Calculated properties

Within r²SCAN, Hf at the Σ5 (310)[001] symmetric tilt grain boundary in fcc Cu (substituting for Cu 2.7 Å from the boundary plane, one solute atom per 0.81 nm²) (remark: this method missed its lab check) is found to have a segregation energy from a substitutional site in bulk Cu (negative if bound) of -0.24 eV.

Within RPBE//r2SCAN+rVV10, the reaction HF(g) → HF(surface, split or whole) on hydroxylated α-Al₂O₃(0001) (15.3 nm⁻² bridging OH) with 2.9 nm⁻² adsorbed HF (1.37 nm² slab cell) (remark: not checked against measurements; a rebuilt layer, which a real surface needn't reach) is found to have a mean reaction energy (from zero up to this coverage) of -1.08 eV and a mean reaction energy (from 1.5 per nm² up to this coverage) of -1.09 eV.

Within RPBE//r2SCAN+rVV10, the reaction Zn(NMe2)* + F* → Zn vacancy + ZnF(NMe2)(g) at a top Zn atom (originally bonded to 4 F and 1 O) on fluorinated wurtzite ZnO(10-10), with 11.9 F per nm² (1.34 nm² cell) (remark: not checked against measurements; the surface is metastable, as it has a lower form) is found to have a desorption energy of the etch product of 1.19 eV.

gaseous ZnMe2(NMe3)⁺ (doublet, cation of: dimethyl(trimethylamine)zinc) was studied in ωB97X-D3(BJ), where its shortest Zn-C distance (center to ligand) equals 1.953 Å, its longest Zn-C distance (center to ligand) equals 2.248 Å, its Zn-N distance equals 2.014 Å, its C-Zn-C angle equals 102 degrees, its smallest C-Zn-N angle equals 108 degrees and its largest C-Zn-N angle equals 151 degrees.

a shorted SrNbO₃(001)/KNbO₃(001)/SrNbO₃(001) MFM stack (tetragonal P4mm ferroelectric, SrO electrode termination) (thickness 17 cation planes, terminated by NbO₂, SrNbO₃ in the cubic perovskite structure strained to match the ferroelectric, abrupt junctions, single-domain state) was studied in r2SCAN+rVV10 (remark: the same calculation in HSE06 missed its lab check; sensitive to the k-mesh; carriers spilled into the film in r2SCAN+rVV10, so barriers and fields reflect a pinned band edge, not the interface; rough, as the potential in the film isn't linear), where its electron barrier (interface that the polarization points away from) equals -0.48 eV, its electron barrier (interface that the polarization points toward) equals -0.38 eV, its hole barrier (interface that the polarization points away from) equals 2.44 eV and its hole barrier (interface that the polarization points toward) equals 2.34 eV.

Within harmonic transition-state theory on r2SCAN+rVV10//rev-vdW-DF2, the reaction Co(CO)* → Co* + CO* on Si-terminated CoSi2(111) precovered with 16.1 Si per nm² (slab cell with a surface area of 1.12 nm²) (remark: the same calculation in rev-vdW-DF2 missed its lab check on clean surfaces' barriers; the saddle has no imaginary mode on a rigid slab) is found to have a log10 of the forward rate constant in s⁻¹ (200 °C) of -7.1, a log10 of the forward rate constant in s⁻¹ (300 °C) of -3.6, a log10 of the forward rate constant in s⁻¹ (400 °C) of -1.2 and a log10 of the backward rate constant in s⁻¹ (300 °C, per site at unit coverages) of 12.1.

Within r²SCAN, MnP-type PdSi(010) with one adsorbed Cl atom per cell (137 Å² surface cell) (remark: not checked against measurements) is found to have a fraction of reflected electrons that keep their in-plane wavevector of 0.75 and a fraction of electrons reflected into another band of 0.42.

Within r2SCAN+rVV10, Si-doped monoclinic (P21/c) ZrO₂ with 12.5% of the cation sites substituted, the dopants filling adjacent cation planes in turn, normal to the polar phase's c axis (σ = 0, Zr₂₈Si₄O₆₄ supercell) (remark: not checked against measurements; the monoclinic phase is strongly distorted) is found to have a mean optical permittivity of 4.69.

Ru(C₆H₆) + H₂ → RuH₂(C₆H₆) (gas phase, oxidative addition) was studied in PBE0-D3(BJ)//ωB97X-D3(BJ) (ωB97X-V for some structures) (remark: the same calculation in ωB97M-V missed its lab check on transition metals' reaction enthalpies), where its reaction enthalpy at 298 K equals -127.5 kJ/mol.

Within rev-vdW-DF2, MoOBr₄ (P1̄, #2) (remark: has imaginary modes) is found to have a shortest Br-Mo distance of 2.448 Å, a shortest Br-O distance of 3.204 Å and a shortest Mo-O distance of 1.668 Å.

Within HSE06 on r2SCAN geometries, an In atom (bonded to 6 O; to 5 O without the defect; 3.42 Å from the defect) at an O vacancy holding one H (charge +1; as H on metal; the missing O was bonded to 4 In; nearest metals In at 2.0 Å, In at 2.3 Å, In at 2.4 Å, In at 2.4 Å and In at 3.4 Å) in non-crystalline In–Ga–Zn oxide with [In]:[Ga]:[Zn] = 3:1:2 (remark: such values missed their lab check, which had only other elements; a learned potential made the glass; the structure isn't a minimum in HSE06; includes a lasting rearrangement of the glass; the sign means little, as η is near 1) is found to have a quadrupole coupling C_Q of ¹¹⁵In of -231 MHz.

Within r2SCAN+rVV10, an O atom (bonded to O and Si of the surface) of adsorbed atomic O on α-cristobalite SiO2(101) with 4.9 F per nm² (coverage 0.61 per nm²) (remark: a bond of the surface opens) is found to have a bond length O-O (to the surface) of 1.49 Å, a bond length O-Si (to the surface) of 1.65 Å and a height above the adsorbate-free surface's top heavy atom of -1.1 Å.